DFT results

Q: What does HSE06 give for trigonal Tl31In(P2O7)8 (space group P3)?
A: The theoretical band gap with spin-orbit coupling is 2.66 eV.

Task: estimate the HSE06 result for triclinic BiNb7Mo4O32 (space group P1).
Answer: theoretical band gap with spin-orbit coupling 2.68 eV, density 4.73 g/cm³ and energy above competing phases 51 meV/atom